Relaxed structures from a DFT study of interstitial O at the Σ9 (221)[1-10] symmetric tilt grain boundary in CsCl-type NiAl

They can include metastable forms and reference structures, such as a clean host or a free molecule. Learned potentials proposed many of the starting structures, and made any amorphous part.

A slab (84 Al, 84 Ni and 1 O atoms), relaxed in r2SCAN with the first 21 atoms held:
169
Lattice="6.075 6.075 0 -6.075 6.075 0 0 0 39.63" pbc="T T F"
Ni -2.024 4.349 16.581
Ni 2.026 4.349 16.581
Ni 0.001 10.424 16.581
Ni -4.049 5.957 16.733
Ni 0.001 5.957 16.733
Ni 4.051 5.957 16.733
Al -2.024 2.251 17.849
Al 2.026 2.251 17.849
Al 0.001 8.326 17.849
Al 0.001 0.313 17.891
Al -2.024 6.388 17.891
Al 2.026 6.388 17.891
Al -4.049 4.27 18.435
Al 0.001 4.27 18.435
Al 4.051 4.27 18.435
Ni 0.001 2.087 19.417
Ni -2.024 8.162 19.417
Ni 2.026 8.162 19.417
Ni -4.049 6.499 19.472
Ni 0.001 6.499 19.472
Ni 4.051 6.499 19.472
Al 0.002 0.611 6.497
Al -2.023 6.686 6.497
Al 2.027 6.686 6.497
Ni -4.047 8.021 7.014
Ni 0.003 8.021 7.014
Ni 4.053 8.021 7.014
Al 0.002 3.305 7.236
Al -2.023 9.38 7.236
Al 2.027 9.38 7.236
Ni -2.023 4.578 7.86
Ni 2.027 4.578 7.86
Ni 0.002 10.653 7.86
Al -4.049 5.936 8.208
Al 0.001 5.936 8.209
Al 4.051 5.936 8.209
Ni 0.002 1.225 8.837
Ni -2.023 7.3 8.837
Ni 2.027 7.3 8.837
Al -2.024 2.575 9.284
Al 2.026 2.575 9.283
Al 0.001 8.65 9.284
Ni 0.001 3.941 9.694
Ni -2.024 10.016 9.694
Ni 2.026 10.016 9.694
Al -2.024 5.277 10.211
Al 2.026 5.277 10.211
Al 0.001 11.352 10.211
Ni -4.049 6.619 10.672
Ni 0.001 6.619 10.672
Ni 4.051 6.619 10.672
Al 0.001 1.907 11.177
Al -2.024 7.982 11.177
Al 2.026 7.982 11.177
Ni -2.025 3.258 11.645
Ni 2.026 3.258 11.645
Ni 0.001 9.333 11.645
Al -4.049 4.591 12.102
Al 0.001 4.591 12.102
Al 4.051 4.591 12.102
Ni -2.025 5.954 12.623
Ni 2.025 5.954 12.624
Ni 0 12.029 12.623
Al -4.049 7.307 13.047
Al 0 7.307 13.047
Al 4.05 7.307 13.047
Ni 0 2.54 13.568
Ni -2.025 8.615 13.568
Ni 2.025 8.615 13.568
Al -2.025 3.953 14.038
Al 2.025 3.953 14.038
Al 0 10.028 14.038
Ni -4.051 5.316 14.409
Ni -0.001 5.316 14.409
Ni 4.049 5.316 14.409
Al 0 0.491 15.147
Al -2.025 6.566 15.147
Al 2.025 6.566 15.147
Ni -4.051 8.033 15.359
Ni 0 8.033 15.359
Ni 4.049 8.033 15.359
Al 0.001 3.279 15.898
Al -2.024 9.354 15.898
Al 2.026 9.354 15.898
Al -2.025 5.57 20.413
Al 2.027 5.573 20.41
Al 0.003 11.643 20.413
Al -2.02 2.72 20.876
Al 2.025 2.718 20.874
Ni -4.047 4.187 20.87
Ni 0.002 4.188 20.866
Ni 4.047 4.189 20.866
Al -0.001 8.798 20.874
Ni 0.005 1.568 21.8
Ni -2.03 7.652 21.797
Ni 2.029 7.658 21.795
Al -4.047 6.242 22.146
Al 4.052 6.248 22.136
Al 0.002 6.253 22.125
Ni -2.018 4.796 22.665
Ni 2.024 4.797 22.654
Ni 0.001 10.875 22.667
Al 0.003 3.503 23.165
Al -2.025 9.587 23.166
Al 2.029 9.59 23.176
Ni -2.021 2.149 23.58
Ni 2.026 2.147 23.581
Ni -0.001 8.23 23.566
Al 0.005 0.783 24.101
Al -2.027 6.864 24.09
Al 2.028 6.871 24.083
Ni 0.004 5.533 24.508
Ni 4.046 5.535 24.539
Ni -4.043 5.53 24.569
Al -2.021 4.173 25.048
Al 2.025 4.178 25.032
Al 0.002 10.254 25.046
Ni 0.009 2.812 25.52
Ni -2.035 8.898 25.518
Ni 2.032 8.899 25.536
Al -4.053 7.556 26.008
Al -0.004 7.564 25.955
Al 4.06 7.557 25.992
Ni 0.012 0.12 26.528
Ni -2.039 6.202 26.5
Ni 2.027 6.21 26.479
Al -0.006 4.85 26.874
Al 4.054 4.856 26.914
Al -4.044 4.861 26.951
Ni -2.013 3.55 27.444
Ni 2.019 3.578 27.415
Ni 0.006 9.619 27.423
Al 0.014 2.127 27.905
Al -2.047 8.202 27.877
Al 2.038 8.19 27.898
Ni -0.018 6.8 28.236
Ni 4.075 6.804 28.327
Ni -4.059 6.825 28.401
Al -2.033 5.57 29.118
Al 2.033 5.632 29.058
Al 0.009 11.627 29.109
Ni -4.038 4.1 29.244
Ni 4.047 4.127 29.229
Ni 0.007 4.187 29.193
Al -1.937 2.735 29.742
Al 1.996 2.879 29.724
Al -0.041 8.8 29.682
Ni -2.151 7.787 30.321
Ni 0.105 1.661 30.427
Ni 2.039 7.862 30.368
Ni -0.031 6.361 30.598
Ni 4.147 6.187 30.695
Ni -4.072 6.078 30.753
Al -3.632 3.82 31.645
Al 0.043 3.976 31.602
Al -2.192 9.896 31.683
Al 2.011 6.005 31.826
Al -1.919 6.152 32.056
Al 0.006 11.537 32.088
Al -4.176 7.897 32.3
Al -1.361 1.8 32.389
Al 0.252 8.101 32.367
O -0.51 9.755 32.428
Ni 1.945 4.055 33.114
Ni 2.497 8.01 33.114
Ni -1.824 4.023 33.161
Ni -3.881 5.611 33.17
Ni 0.11 5.789 33.175
Ni 3.813 5.835 33.205

A slab (84 Al and 84 Ni atoms), relaxed in r2SCAN with the first 21 atoms held:
168
Lattice="6.075 6.075 0 -6.075 6.075 0 0 0 39.63" pbc="T T F"
Ni -2.024 4.349 16.581
Ni 2.026 4.349 16.581
Ni 0.001 10.424 16.581
Ni -4.049 5.957 16.733
Ni 0.001 5.957 16.733
Ni 4.051 5.957 16.733
Al -2.024 2.251 17.849
Al 2.026 2.251 17.849
Al 0.001 8.326 17.849
Al 0.001 0.313 17.891
Al -2.024 6.388 17.891
Al 2.026 6.388 17.891
Al -4.049 4.27 18.435
Al 0.001 4.27 18.435
Al 4.051 4.27 18.435
Ni 0.001 2.087 19.417
Ni -2.024 8.162 19.417
Ni 2.026 8.162 19.417
Ni -4.049 6.499 19.472
Ni 0.001 6.499 19.472
Ni 4.051 6.499 19.472
Al 0.002 0.61 6.496
Al -2.023 6.685 6.496
Al 2.027 6.685 6.496
Ni -4.047 8.02 7.014
Ni 0.003 8.02 7.014
Ni 4.053 8.02 7.014
Al 0.002 3.304 7.235
Al -2.023 9.379 7.235
Al 2.027 9.379 7.235
Ni -2.023 4.577 7.861
Ni 2.027 4.577 7.861
Ni 0.002 10.652 7.861
Al -4.049 5.936 8.208
Al 0.001 5.936 8.208
Al 4.051 5.936 8.208
Ni 0.001 1.225 8.837
Ni -2.024 7.3 8.837
Ni 2.026 7.3 8.837
Al -2.024 2.574 9.283
Al 2.026 2.574 9.283
Al 0 8.649 9.283
Ni 0.001 3.94 9.694
Ni -2.024 10.015 9.694
Ni 2.026 10.015 9.694
Al -2.025 5.277 10.211
Al 2.025 5.277 10.211
Al 0 11.352 10.211
Ni -4.049 6.618 10.672
Ni 0.001 6.618 10.672
Ni 4.051 6.618 10.672
Al 0 1.907 11.177
Al -2.025 7.982 11.177
Al 2.025 7.982 11.177
Ni -2.025 3.257 11.645
Ni 2.025 3.257 11.645
Ni 0 9.332 11.645
Al -4.05 4.591 12.102
Al 0 4.591 12.102
Al 4.05 4.591 12.102
Ni -2.026 5.954 12.623
Ni 2.024 5.954 12.624
Ni -0.001 12.028 12.624
Al -4.05 7.306 13.047
Al 0 7.306 13.047
Al 4.05 7.306 13.047
Ni 0 2.539 13.568
Ni -2.025 8.614 13.568
Ni 2.025 8.614 13.568
Al -2.025 3.953 14.038
Al 2.025 3.953 14.038
Al 0 10.028 14.038
Ni -4.051 5.316 14.409
Ni -0.001 5.316 14.409
Ni 4.049 5.316 14.409
Al 0 0.491 15.147
Al -2.025 6.566 15.147
Al 2.025 6.566 15.147
Ni -4.051 8.033 15.359
Ni -0.001 8.033 15.359
Ni 4.049 8.033 15.359
Al 0.001 3.279 15.898
Al -2.024 9.354 15.898
Al 2.026 9.354 15.898
Al -2.024 5.571 20.412
Al 2.026 5.57 20.412
Al 0 11.646 20.412
Al -2.025 2.722 20.873
Al 2.025 2.72 20.874
Ni -4.051 4.19 20.865
Ni -0.001 4.188 20.868
Ni 4.048 4.188 20.869
Al -0.001 8.796 20.873
Ni -0.002 1.578 21.799
Ni -2.026 7.652 21.798
Ni 2.024 7.651 21.794
Al -4.051 6.249 22.135
Al 0 6.249 22.135
Al 4.049 6.249 22.136
Ni -2.025 4.799 22.662
Ni 2.024 4.798 22.664
Ni -0.003 10.873 22.661
Al -0.001 3.511 23.172
Al -2.028 9.585 23.173
Al 2.023 9.587 23.165
Ni -2.027 2.155 23.575
Ni 2.022 2.15 23.579
Ni -0.003 8.228 23.572
Al -0.003 0.791 24.092
Al -2.028 6.866 24.093
Al 2.023 6.867 24.088
Ni -4.054 5.534 24.535
Ni 0 5.536 24.538
Ni 4.046 5.535 24.539
Al -2.025 4.183 25.042
Al 2.021 4.177 25.046
Al -0.006 10.253 25.04
Ni -0.002 2.822 25.533
Ni -2.034 8.893 25.533
Ni 2.023 8.9 25.517
Al -4.056 7.555 25.987
Al -0.005 7.565 25.974
Al 4.046 7.563 25.977
Ni -0.012 0.124 26.502
Ni -2.027 6.205 26.51
Ni 2.02 6.207 26.495
Al -4.054 4.854 26.906
Al 0 4.862 26.917
Al 4.037 4.853 26.911
Ni 2.015 3.54 27.433
Ni -2.02 3.555 27.423
Ni -0.01 9.633 27.425
Al -0.004 2.111 27.911
Al -2.036 8.19 27.919
Al 2.022 8.207 27.885
Ni -4.062 6.797 28.311
Ni 0.001 6.839 28.291
Ni 4.036 6.816 28.294
Al -2.028 5.603 29.108
Al 2.017 5.589 29.095
Al -0.008 11.67 29.091
Ni -4.042 4.142 29.211
Ni 0.003 4.126 29.213
Ni 4.028 4.132 29.208
Al -2.005 2.789 29.721
Al 2.015 2.771 29.741
Al -0.013 8.907 29.727
Ni 2.013 7.824 30.328
Ni 0.003 1.728 30.476
Ni -2.005 7.864 30.494
Ni -0.023 6.212 30.593
Ni 4.079 6.192 30.621
Ni -4.062 6.202 30.674
Al 2.139 9.91 31.621
Al 0.005 3.9 31.67
Al 3.891 3.89 31.66
Al 1.995 6.088 31.942
Al -1.999 6.021 32.002
Al -0.017 11.889 32.018
Al -1.785 1.828 32.292
Al -4.137 7.926 32.334
Al -0.016 7.979 32.264
Ni 1.962 4.074 33.146
Ni -4.001 5.614 33.141
Ni 3.929 5.704 33.148
Ni -2.03 3.994 33.158
Ni 0.02 5.701 33.187
Ni 2.156 8.144 33.222
